At the r2SCAN level, PtRhZr (No. 194) (in the unit cell of TiRhPt) shows an electronic DOS in a window of about ±0.2 eV centered on the Fermi energy of 0.494 states/eV per atom, a directionally averaged bare plasma frequency of 4.001 eV, a basal-plane Drude plasma energy ħω_p of 3.704 eV, an ω_p ∥ c of 4.538 eV, a (ρλ)_avg over directions of 14.21 10⁻¹⁶ Ω m² and a bulk resistivity × MFP, basal plane of 18.54 10⁻¹⁶ Ω m².
At the vdW-DF-cx level, OsGaTl (I4mm) shows an electronic DOS in a window of about ±0.2 eV centered on the Fermi energy of 0.242 states/eV per atom and an average electron speed at the Fermi level of 4.829 10⁵ m/s.
At the LDA level, La2Sc3P4As (Imm2) (+2.4% biaxial strain in the (010) plane) shows an electronic DOS in a window of about ±0.2 eV centered on the Fermi energy of 0.130 states/eV per atom.
At the r2SCAN level, orthorhombic Cu2GeSe3 (Imm2) (-0.5% biaxial strain in the (010) plane) shows an electronic DOS in a window of about ±0.2 eV centered on the Fermi energy of 0.120 states/eV per atom, an E_strain of 0.419 meV/atom and an average in-plane normal stress (+ tensile, − compressive) of -0.637 GPa.
According to LAK, CHf3Sn (No. 221) has an electronic DOS in a window of about ±0.2 eV centered on the Fermi energy of 0.774 states/eV per atom.
At the r2SCAN+rVV10 level, Cd2CoNi (No. 123) shows an electronic DOS in a window of about ±0.2 eV centered on the Fermi energy of 0.431 states/eV per atom, an average electron speed at the Fermi level of 5.218 10⁵ m/s, a near-E_F spin polarization of -6.59 % and a largest local magnetic moment (spin contribution) of 1.790 Bohr magnetons.
At the LDA level, AlB4P5 (R3m) shows an electronic DOS in a window of about ±0.2 eV centered on the Fermi energy of 0.114 states/eV per atom.
At the rMS-RPBEl level, Pt3CuAl2 (P3m1) (+2.4% biaxial strain in the (0001) plane) shows an electronic DOS in a window of about ±0.2 eV centered on the Fermi energy of 0.498 states/eV per atom, an E_strain of 13.06 meV/atom and an average in-plane normal stress (+ tensile, − compressive) of 5.818 GPa.